Computed values

1. Sc2TeO6 (P-31m): DFT-HSE06 calculated smallest direct band-gap energy E_g,dir 4.11 eV